Calculated properties

With r²SCAN, we obtain for Nb substituting for B in cubic boron nitride a distance from the Nb atom to its nearest neighbour, N (charge +2) of 1.84 Å, a displacement of the Nb atom from the lattice site (charge +2) of 0.04 Å, a distance from the Nb atom to its nearest neighbour, N (charge 0) of 1.90 Å and a displacement of the Nb atom from the lattice site (charge 0) of 0.02 Å. With DD-RSH-CAM, we obtain for Nb substituting for Al in YAl$_3$N$_4$ in No. 8 (an ordered alloy, on the 2a site with 4 N neighbours at a mean 1.95 Å) a distance from the Nb atom to its nearest neighbour, N (charge +2) of 1.88 Å, a displacement of the Nb atom from the lattice site (charge +2) of 0.14 Å, a distance from the Nb atom to its nearest neighbour, N (charge +1) of 2.00 Å, a displacement of the Nb atom from the lattice site (charge +1) of 0.24 Å, a distance from the Nb atom to its nearest neighbour, N (charge 0) of 2.09 Å and a displacement of the Nb atom from the lattice site (charge 0) of 0.26 Å. Calculations on Nb substituting for B in Al$_7$BN$_8$ in No. 8 (an ordered alloy) with r²SCAN yield a distance from the Nb atom to its nearest neighbour, N (charge -1) of 2.16 Å and a displacement of the Nb atom from the lattice site (charge -1) of 0.34 Å.